Computed values

crystal  space group  functional  magnetic moment [Bohr magnetons per atom]
Hf3Co6AlIn2  Immm  HSEsol  0.68